Calculated properties

compound; symmetry; method; result
CaY2ScS4; P2/m; r²SCAN; bulk modulus 89 GPa
Sc4Ni3Pd; #166; r²SCAN; "elastic constant (C11) 179 GPa; elastic constant (C12) 88.0 GPa; elastic constant (C13) 85.4 GPa; elastic constant (C33) 180 GPa; elastic constant (C44) 45.0 GPa; elastic constant (C14) -2.1 GPa"
YMg2Ga3; #164; r²SCAN; "permittivity at 633 nm (ε1) -9.0; permittivity at 633 nm (ε2) 23"
Sr2Pt4Al3Sn; P-4m2; r²SCAN; resistivity times mean free path along worst axis 33.1 ×10⁻¹⁶ Ω m²